{"formula": "SnBi(001)", "sg": "Cmce", "case": "t_film = 13.0 Å", "xc": "GGA-PBEsol", "workfunction [eV]": 4.08}